Simulation summary

Task: estimate the HSEsol result for Rb₂Zn₃TeS₃ in P2₁/c, #14.
Answer: volume 25.9 Å³ per atom

Q: What does r2SCAN give for HfZr in Pmmm, #47?
A: The volume is 22.6 Å³ per atom.

Task: estimate the r2SCAN+rVV10 result for Rb2PbMgBr6 in C2/m.
Answer: density 4.54 g/cm³, energy above competing phases 23 meV/atom and cohesive energy 3.16 eV/atom

Q: What does r2SCAN give for Cu₃BO₃ (copper(I) borate) in R-3c, #167?
A: The calculated least direct gap is 0.96 eV.

Q: What does PBE give for Co2Pt5Sn in P4/mmm?
A: The net moment is 0.69 μB per atom.

Q: What does HSE06 give for KIF₆ (potassium hexafluoroiodate(V)) in Pmn2₁, #31?
A: The calculated band gap is 5.97 eV.

Q: What does r2SCAN give for Ca₃Zn₆Ga₂N₈ in P3m1, #156?
A: The density is 5.50 g/cm³, the energy above competing phases is 47 meV/atom and the cohesive energy is 3.63 eV/atom.

Task: estimate the r2SCAN result for perovskite lanthanum tungsten nitride.
Answer: density 9.34 g/cm³, energy above competing phases -93 meV/atom and cohesive energy 6.47 eV/atom

Q: What does r2SCAN+rVV10 give for InIr₂NbS₆ in R3, #146?
A: The net moment is 0.00 μB per atom.

Task: estimate the r2SCAN result for NiPtF₆ in R-3, #148.
Answer: energy of formation -1.83 eV per atom

Task: estimate the r2SCAN result for Pt₂CuB₂ in P6₃/mmc, #194.
Answer: bulk modulus 214 GPa

Q: What does r2SCAN+rVV10 give for AgTcCl6 in C2/c?
A: The net moment is 0.25 μB per atom.